First-principles data

rhombohedral GeTe, O incorporated on the Te sublattice
functional: HSE06
remark: spin-orbit coupling matters here, and is left out; this method missed its lab check
charge-state transition level (0/2−) referenced to the VBM: 0.33 eV
charge-state transition level (0/2−) under the CBM: 0.39 eV
charge-state transition level (2−/3−) referenced to the VBM: 0.34 eV
charge-state transition level (2−/3−) under the CBM: 0.38 eV